Formula, System, Theory, ⟨d(O-Y)⟩ to the surface before the kick [Å], Initial Bader charge of the O recoil atom [e], Average QTAIM charge of the Y atoms directly bonded to it before the impulse [e]
fluorinated bixbyite Y₂O₃(111) bearing 3.1 F per nm² in bridging sites, "recoil ejection of O from the surface, PKA: O with 3 O–Y bonds to the surface, depth from topmost atom: 0.55 Å, direction: outward normal, cell: 1.94 nm², temperature: 0 K", r2SCAN meta-GGA, 2.21, -1.45, 2.22